Calculated properties

InLa2MnSe5 (Cmc21); r2SCAN+rVV10; band centre from the Fermi level (filled shells, In 5s) -5.18 eV; electrons per atom (filled shells, In 5p) 1.6; electrons per atom (filled shells, Se 4p) 4.6; band centre from the Fermi level (filled shells, Se 4p) -3.19 eV
SrRhCuAs2 (I-4m2); DFT (r2SCAN); colour CIELAB (L*) 71; colour CIELAB (a*) 8; colour CIELAB (b*) 11; colour CIELAB (C*) 13
C11H16Cu3N6OS3 (P-1); r2SCAN+rVV10; field gradient Vzz (O) 19.2 ×10²¹ V/m²; field gradient's asymmetry (O) 0.23; quadrupole coupling size (O) 11.9 MHz; highest NQR line (O) 3.53 MHz
Rb2K(CO3)2 (C2/m); DFT (r2SCAN); electrons per atom (filled shells, O 2p) 4.8; band centre from the Fermi level (filled shells, O 2p) -3.18 eV
Sc2MgZn2 (P4/mbm); DFT (r2SCAN); nearest neighbours (Zn–Zn) 2.65 Å; nearest neighbours (Sc–Zn) 2.80 Å; nearest neighbours (Mg–Zn) 2.91 Å
B2MgO6Ra2 (R-3m); hybrid DFT (HSE06); theoretical band gap 6.1 eV
O6SbSrTa (P-31c); DFT (r2SCAN); mean Bader charge (Sr) 1.72 e; mean Bader charge (Ta) 3.02 e; mean Bader charge (Sb) 3.07 e; mean Bader charge (O) -1.30 e
Br2Cl6K3Nb (C2/m); r2SCAN+rVV10 shifted to the HSE06 gap; refractive index at long wavelengths 1.86; electronic permittivity 3.47; refractive index at 589 nm 2.17; birefringence at long wavelengths 0.054; birefringence at 589 nm 0.165; onset of direct absorption at 1 per μm 2.10 eV
HfInS2 (R-3m); DFT (r2SCAN); interband ε2 (3 eV) 9.9; interband ε2 (5 eV) 4.3
F11NpPu2 (Ibam); r2SCAN+U; spin polarisation of current 100 %
FeTi2 (Cmcm); DFT (r2SCAN); mean Bader charge (Ti) 0.81 e; mean Bader charge (Fe) -1.61 e
Cu2Se3SiTeZn (Cm); hybrid DFT (HSE06); theoretical least direct gap 1.34 eV; theoretical band gap with spin-orbit coupling 1.26 eV; theoretical least direct gap with spin-orbit coupling 1.26 eV
PV3 (I-4); DFT (r2SCAN); states at the Fermi level 0.71 per eV per atom
IrLa2Pt3Sn4 (P-4m2); DFT (r2SCAN); states at the Fermi level 0.58 per eV per atom
Sr2NiPt4Ge3 (P-4m2); DFT (r2SCAN); field gradient Vzz (Sr) 0.79 ×10²¹ V/m²; field gradient's asymmetry (Sr) 0.63; quadrupole coupling size (Sr) 5.85 MHz; highest NQR line (Sr) 0.943 MHz; field gradient Vzz (Ni) 1.88 ×10²¹ V/m²; field gradient's asymmetry (Ni) 0.74
Ca3NiSi3 (C2/m); DFT (r2SCAN) (remark: metallic, and in good metals electrons carry most of the heat); bulk over shear modulus 1.86; longitudinal sound speed 5.62 km/s; transverse sound speed 3.14 km/s; mean sound speed 3.50 km/s; Debye temperature 378 K; minimum lattice thermal conductivity 0.87 W/(m K)
SrCaNi10 (Pmmm); DFT (r2SCAN); site moments (Sr) -0.05 μB; site moments (Ca) -0.05 μB
Al5Mn (P-62m); DFT (r2SCAN); absorption of a small sphere in water (400 to 700 nm) 7.1 μm²/μm³; absorption of a small sphere in water (700 to 1350 nm) 1.9 μm²/μm³
LaNiO2(O2) (P-1); r2SCAN+U; distance to the next valence band of its spin 0.37 eV
C13H13N3O6 (P-1); r2SCAN+rVV10; electron density of states mass 6.7 m_e; effective density of conduction states at 300 K 4.4e+20 per cm³; distance to the next conduction band 0.06 eV; hole mass 26 m_e; hole density of states mass 14 m_e; effective density of valence states at 300 K 1.4e+21 per cm³
Ba2Pt3Sr2 (C2/m); DFT (r2SCAN); mean Bader basin volume (Ba) 28.2 Å³; mean Bader basin volume (Sr) 23.0 Å³; mean Bader basin volume (Pt) 39.7 Å³
LiCmW2O8 (P-1); DFT (r2SCAN); mean electron effective mass 8.90 m_e
Cr2Mo3V2 (C2/m); DFT (r2SCAN); mean Bader basin volume (V) 11.3 Å³; mean Bader basin volume (Mo) 16.5 Å³; mean Bader basin volume (Cr) 13.4 Å³
LaCu3Cr4O12 (Im-3); r2SCAN+U; formation energy -2.0 eV/atom
NiSc6Br10 (P-1); r2SCAN+rVV10; mean electron effective mass 1.10 m_e
AuBaGaZn2 (I4mm); DFT (r2SCAN); wavelength (dip in reflectance) 720 nm; reflectance (dip in reflectance) 61 %
Ca2PtSb (P21/m); r2SCAN+rVV10; mean interband ε2 from 800 to 2500 nm 9.4
Co2HfSi (Fm-3m); DFT (r2SCAN); interband ε2 (3 eV) 16; interband ε2 (5 eV) 18
O6PuRhSr2 (P21/c); r2SCAN+U; electrons per atom (filled shells, Rh 4d) 7.2; band centre from the valence band top (filled shells, Rh 4d) -2.49 eV; electrons per atom (filled shells, Pu 6d) 1.6; band centre from the valence band top (filled shells, Pu 6d) -4.32 eV; electrons per atom (filled shells, Pu 5f) 4.8; band centre from the valence band top (filled shells, Pu 5f) -2.33 eV
Al4Ba3Cu4 (I-43m); DFT (r2SCAN); volume 23 Å³/atom
Na2MnTe3 (C2/m); r2SCAN+rVV10; states at the Fermi level 0.21 per eV per atom
Br6FrTa (C2/c); r2SCAN+rVV10; distance to the next valence band 0.00 eV